Computed values

Within r²SCAN+rVV10, a Ru atom (in a molecule with no bond to the surface; bonded to 10 C) of intact adsorbed RuCp2 on amorphous SiO₂ bearing 4.1 OH groups per square nanometer (0.69 nm⁻² coverage) (remark: one small patch, and a learned potential made the glass; the surface is metastable, as it has a lower form) is found to have a shortest bond length Ru-C of 2.18 Å, a longest bond length Ru-C of 2.20 Å and a height above the adsorbate-free surface's top heavy atom of 1.3 Å.